When MgNiO2(OH)2 (space group P21/c) is calculated with r²SCAN+rVV10, the bulk modulus is 167 GPa.

We ran r2SCAN on Ti4GeSiC2 (space group P-6m2) and found that its bulk modulus is 170 GPa.

We ran r2SCAN on AcPuO4 (space group R-3m) and found that its bulk modulus is 169 GPa.

When Pd2 Si1 (space group I4/mmm) (spin-restricted) is calculated with r2SCAN, the bulk modulus is 176 GPa.